Formula  System  Method  Remark  Result
an O vacancy with added F near the interface of amorphous La2O3 on amorphous SiO2  1.8 Å into the amorphous La2O3 from interface 1  TASK  one site in one model; a metastable level in HSE06; includes a wider rearrangement of the stack; involves a charge at which the stack's own anions bond to each other; an unsure charge correction; the same calculation in HSE06 missed its lab check  thermodynamic charge-state transition energy (+3/+2) measured from the valence band top of amorphous La2O3 1.13 eV
vacant O site near the boundary between non-crystalline La2O3 and non-crystalline HfO2  distance to interface 2 = 3.2 Å, in a-HfO2, Hf coordination number 3  DFT (r2SCAN)  one site in one model; the glass itself may hold the carrier; not converged with the cell's size; a lower structure may be missing; the same calculation in HSE06 missed its lab check  thermodynamic charge-state transition energy (+2/0) measured from the valence band top of amorphous La2O3 2.74 eV